Computed values

Cu$_3$AlTi (R-3m), ordered, space group R-3m, 37% unlike pairs by BEEF-vdW (remark: doubtful: it includes the strain energy of another functional's geometry) → energy relative to the R3m order with 57% unlike pairs 29.00 meV/atom